First-principles data

Ti2HgBr4 (C2/m), neutral Br vacancy (V_Br) (site 2 of 2), 28-atom cell by PBEsol => net spin magnetic moment per cell 1 μ_B, largest local spin magnetic moment μ_spin 0.213 μ_B
zinc-blende HgSe (F-43m), Cr dopant on a Hg site (Cr_Hg), 1 in 16 by TM => net spin magnetic moment per cell 3.926 μ_B, largest local spin magnetic moment μ_spin 3.516 μ_B
Al6C3N2 (R-3m), Bi substituting for Al (next to 3 C), 1 in 18 by rSCAN => net spin magnetic moment per cell 0.013 μ_B, largest local spin magnetic moment μ_spin 0.002 μ_B
ordered MoSe1.5Te0.5 (Imm2), Bi dopant on a Mo site (Bi_Mo) (site 2 of 3), 25% Bi by rev-vdW-DF2 (remark: doubtful) => net spin magnetic moment per cell 0.315 μ_B, largest local spin magnetic moment μ_spin 0.186 μ_B
perovskite CaTiO3 (Pnma), Ta dopant on a Ti site (Ta_Ti), 25% Ta by HLE16 (remark: doubtful) => net spin magnetic moment per cell 1.003 μ_B, largest local spin magnetic moment μ_spin 0.418 μ_B
Y3Sc5N8 (C2/m), neutral Sc vacancy (V_Sc) (site 1 of 3), 32-atom cell by LDA (remark: doubtful: the moment doesn't fit the electron count, so bands are partly filled on this k-mesh) => net spin magnetic moment per cell 1.817 μ_B, largest local spin magnetic moment μ_spin 0.384 μ_B
BaHAt (P4/nmm), neutral H vacancy (V_H), 24-atom cell by r2SCAN+rVV10 => net spin magnetic moment per cell 1 μ_B, largest local spin magnetic moment μ_spin 0.027 μ_B
RbCaVCl6 (P312), neutral interstitial Ca (Ca_i), 27-atom cell by LAK => net spin magnetic moment per cell 8 μ_B, largest local spin magnetic moment μ_spin 2.398 μ_B
tetradymite-type Bi2Te2Se, Re dopant on a Bi site (Re_Bi), 1 in 14 by rVV10 (remark: doubtful: the cell isn't fully relaxed) => net spin magnetic moment per cell 2 μ_B, largest local spin magnetic moment μ_spin 1.326 μ_B
Mg2CdHgSe4 (P3m1), Li dopant on a Cd site (Li_Cd), 1 in 4 by r2SCAN+D3(BJ) (remark: doubtful: the moment doesn't fit the electron count, so bands are partly filled on this k-mesh) => net spin magnetic moment per cell 0.556 μ_B, largest local spin magnetic moment μ_spin 0.062 μ_B
MgCd4Zn3S8 (Pm), neutral Cd vacancy (V_Cd) (site 4 of 4), 32-atom cell by SOGGA (remark: doubtful: the moment doesn't fit the electron count, so bands are partly filled on this k-mesh) => net spin magnetic moment per cell 0.983 μ_B, largest local spin magnetic moment μ_spin 0.188 μ_B
Cs3MnF7 (P4/mbm), Sr dopant on a Cs site (Sr_Cs) (10-fold site), 1 in 12 by r2SCAN+rVV10 => net spin magnetic moment per cell 13 μ_B, largest local spin magnetic moment μ_spin 3.015 μ_B
SrReO3 (C2/m), V substituting for Re, 1 in 6 by r2SCAN+D3(BJ)-ATM => net spin magnetic moment per cell 2 μ_B, largest local spin magnetic moment μ_spin 0.523 μ_B
Ga7AlAs7Sb (R3m), neutral Ga vacancy (V_Ga) (site 4 of 7), 48-atom cell by r2SCAN+rVV10 (remark: doubtful) => net spin magnetic moment per cell 0.250 μ_B, largest local spin magnetic moment μ_spin 0.049 μ_B
ordered Ba0.25Sr0.75S (Cmmm), neutral S vacancy (V_S) (next to 2 Ba and 4 Sr), 48-atom cell by PBEsol+D3 (remark: doubtful) => net spin magnetic moment per cell 0.000 μ_B
LaO2 (C2/m), P dopant on an O site (P_O) (5-fold site), 1 in 36 by r2SCAN+D4 => net spin magnetic moment per cell 1 μ_B, largest local spin magnetic moment μ_spin 0.144 μ_B
Ta2Nb3V2N7 (P3m1), Cl dopant on a N site (Cl_N) (site 4 of 7), 4.76% Cl by revTPSS (remark: doubtful) => net spin magnetic moment per cell 0.226 μ_B, largest local spin magnetic moment μ_spin 0.059 μ_B
Y2ZnO4 (C2/m), Ga dopant on a Zn site (Ga_Zn), 1 in 4 by r2SCAN => net spin magnetic moment per cell 1 μ_B, largest local spin magnetic moment μ_spin 0.076 μ_B
rhombohedral BiFeO3 (R3c), As substituting for Fe, 1 in 8 by PBEsol (remark: doubtful: the moment doesn't fit the electron count, so bands are partly filled on this k-mesh) => net spin magnetic moment per cell 4.75 μ_B, largest local spin magnetic moment μ_spin 3.560 μ_B
K2LiGaF6 (Fm-3m), Ge dopant on a Ga site (Ge_Ga), 1 in 4 by SCAN => net spin magnetic moment per cell 1 μ_B, largest local spin magnetic moment μ_spin 0.419 μ_B
α-As2Te3 (C2/m), Mn dopant on a Te site (Mn_Te) (site 3 of 3), 1 in 18 by DD-RSH-CAM => net spin magnetic moment per cell 3 μ_B, largest local spin magnetic moment μ_spin 4.591 μ_B
CsRbHOCl (Cm), neutral H vacancy (V_H), 30-atom cell by PBEsol => net spin magnetic moment per cell 1 μ_B, largest local spin magnetic moment μ_spin 0.911 μ_B
Li6NCl3 (P-3m1), Se dopant on a Cl site (Se_Cl) (site 1 of 2), 1 in 12 by r2SCAN (remark: doubtful: the moment doesn't fit the electron count, so bands are partly filled on this k-mesh) => net spin magnetic moment per cell 0.778 μ_B, largest local spin magnetic moment μ_spin 0.145 μ_B
InGa4NAs4 (Cm), neutral antisite As on the Ga sublattice (As_Ga) (site 4 of 4), 30-atom cell by HSE06 (remark: doubtful: the k-mesh, or the interpolation on it, may be too coarse) => net spin magnetic moment per cell 0.000 μ_B, largest local spin magnetic moment μ_spin 0.000 μ_B